DFT results

| Formula | Symmetry | Case | Method | Remark | Result |
|---|---|---|---|---|---|
| In2AsSb | P-4m2 | - | PET-OMat-S (machine-learned potential) | - | C44 28.18 GPa; polycrystalline Poisson's ratio ν (Hill average) 0.294; empirical-model Hv 3.171 GPa; polycrystalline longitudinal sound velocity 3.663 km s⁻¹; speed of sound (shear waves, polycrystal) 1.980 km s⁻¹; Debye temperature ΘD from the average sound velocity 205.0 K |
| LiLa2TaO6 | P2_1/c | - | PET-MAD-S 1.6 (machine-learned potential) | - | volume 12.8 Å³/atom |
| CoFeB | Ima2 | +0.8% biaxial strain in the (001) plane | MACE-MPA-0 (machine-learned potential) | - | energy difference ΔE with respect to the unstrained lattice 1.671 meV per atom; average of the two in-plane principal stresses (tension taken as positive) 3.760 GPa |
| SrAlSi | P-6m2 | - | PET-OMat-S (machine-learned potential) | - | softest optical mode frequency at q = 0 (negative if unstable) 113.4 1/cm |
| SbGaSe2Te | - | 2D sheet, under an in-plane biaxial strain of -0.5% | DFT (LDA) | doubtful | work function φ 4.56 eV |
| Hf2Ti2CN3 | Pmm2 | +3% equibiaxial strain in (010) | PET-OMAD-S (machine-learned potential) | - | volume 11.1 Å³/atom |
| CaV2O5 | Pmmn | - | DFT-r2SCAN | - | maximum local spin moment 1.010 Bohr magnetons |
| LaYSc2O6 | Pm | at 1.5 GPa | SCAN | doubtful | hole effective mass (harmonic mean over directions) 2.325 mₑ |